DFT results

| Formula | Space group | System | Theory | Remark | Result |
|---|---|---|---|---|---|
| atomic F adsorbed on Al-terminated Al3Ta(110) | - | - | RPBE//rev-vdW-DF2 | the same calculation in rev-vdW-DF2 missed its lab check | adsorption energy E_ads (negative = bound) -5.12 eV; formation energy referenced to gas-phase HF and H2 -1.44 eV |
| a-In–Ga–Zn–O with cation ratio In:Ga:Zn = 5:1:3 | - | Ga atom (bonded to 5 O; 2.94 Å from the defect) at interstitial H (charge -1; as a hydroxyl; nearest metals Zn at 2.4 Å, In at 2.6 Å, Zn at 2.6 Å, In at 2.7 Å and Zn at 2.9 Å) | LAK on r2SCAN geometries | such values missed their lab check; a learned potential made the glass; it may ionize in a larger cell; metals trap two of the electrons, and in HSE06 such forms are almost never as stable as charge +1; includes a lasting rearrangement of the glass | ⁷¹Ga quadrupole coupling constant (C_Q) -5.8 MHz |
| Mo | Im-3m | under a constant hydrostatic pressure of 8 GPa, in shear on (112) along [-1-11], other stresses relaxed, stress and strain counted from the hydrostatic state | r²SCAN | - | strain normal to the shear plane at 1.4% shear strain -0.1 %; strain normal to the shear plane at 3.5% shear strain -0.3 %; strain normal to the shear plane at 7% shear strain -0.3 %; strain normal to the shear plane at 10.5% shear strain -0.2 %; strain normal to the shear plane at 14% shear strain 0.1 %; strain normal to the shear plane at 17.5% shear strain 0.5 % |
| SiCl3CH3* → SiCl2CH3* + Cl* on the Si-terminated (10-11) surface of hexagonal MoSi2 | - | - | RPBE//rev-vdW-DF2 | the reactant is unbound in this method, so this means little | reaction barrier measured from the adsorbed reactant 1.16 eV |
| random fcc Al0.917Ge0.083 alloy with an intrinsic stacking fault on (111) | - | no solute redistribution | r²SCAN | rough | rigid-body expansion along the fault-plane normal 0.10 Å |
| HfF4 on Ru(0001) with one hcp-hollow O per four surface Ru atoms in a (2×2) arrangement | - | molecular adsorption, coverage 0.99 nm⁻² | rev-vdW-DF2 | not checked against measurements | adsorption energy (negative if bound) -1.10 eV |
| gaseous SiBr4 | - | 10 Pa partial pressure, N2 buffer gas at 100 Pa | unimolecular rate theory on CCSD(T)//PBE0-D3(BJ) | the same calculation in ωB97M-V missed its lab check on main-group rates | lg(k_upper / s⁻¹) at 100 °C, one-step unimolecular decomposition, sum over channels -34.0; lg(k_upper / s⁻¹) at 200 °C, one-step unimolecular decomposition, sum over channels -23.6; lg(k_upper / s⁻¹) at 300 °C, one-step unimolecular decomposition, sum over channels -17.0; lg(k_upper / s⁻¹) at 400 °C, one-step unimolecular decomposition, sum over channels -12.4 |
| α-cristobalite SiO2(101) with 4.9 single silanols per nm² | - | reaction O-SiH3* + N2H4 → O-SiH2(NHNH2)* + H2 (co-reactant's ligand exchange; following O-H* + SiH3(NiPr2) → O-SiH3* + HNiPr2; the grafted Si is bonded to one O of the surface), 1.63 nm² cell | ωB97M-V//r2SCAN+rVV10 with a CCSD(T) cluster correction | r2SCAN+rVV10 missed its lab check on barriers; a higher saddle may lie on the way | activation barrier from the adsorbed state 1.61 eV; transition state energy with respect to the isolated reactants 0.75 eV; backward barrier from the adsorbed products 1.66 eV |
| Gd in place of Hf at the head-to-tail 90° domain wall on (011) in polar orthorhombic (Pca21) HfO2 | - | a twin that exchanges b and c, by the operation (a,c,b), charge -1, defect at (0.5, 0.5, 0) of the non-polar parent's cell, one defect per 74 Å² of wall | LDA on r2SCAN+rVV10 geometries | not checked against measurements; the two domains differ here, though by symmetry they shouldn't; the periodic cell distorts the wall's potential step; uncorrected for its images' field, which can attract the wall | absolute energy difference between the two domains 0.031 eV |
| Mo(NH3)Br3 on Mo/N-terminated β-Mo2N(001) | - | - | rev-vdW-DF2 | some starts fell apart, so it may be short-lived | d_min(Mo_ads-Mo_surf) 2.22 Å; d_min(Br–Mo), adsorbate Br to surface Mo 2.65 Å; maximum Mo–Br bond distance in the adsorbate 2.64 Å; intra-adsorbate Mo–N bond length 2.23 Å; intra-adsorbate N–H bond length 1.03 Å |
| monoclinic HfO2(-111) hydroxylated to 2.3 bridged and 2.3 terminal OH groups/nm² | - | O atom (in Cl3MoO; bonded to Mo) of the adsorbed product of the step O-H* + MoOCl4 → O-MoOCl3* + HCl, coverage = 0.76/nm2 | PBEsol ΔSCF on r2SCAN+rVV10 geometries | its lab check passed, but had no case like this; the product may have lower forms; less sure, as electrons probably drifted into a level that the hole pulls down | O 1s BE (vs. E_vac of the adsorbate-free surface, one-point calibration to experiment) 536.13 eV; ΔBE(O 1s) vs. the substrate peak 0.78 eV |
| a free-standing (101) film of 5 cation layers cut from tetragonal (P42/nmc) Hf0.5Zr0.5O2 | - | indexed on a 3.6 × 3.6 × 5.2 Å cell, Hf and Zr in alternate planes, with 1 × (O replaced by 2 F) on each face per 45 Å² cell | r2SCAN+rVV10 | not checked against measurements | surface stress along the 7.16 Å cell edge (tensile positive) 2.41 N/m; surface stress f_⊥ (perpendicular to the 7.16 Å cell edge, positive for tension) 3.77 N/m; magnitude of the shear component of the surface stress along the 7.16 Å axis 0.74 N/m |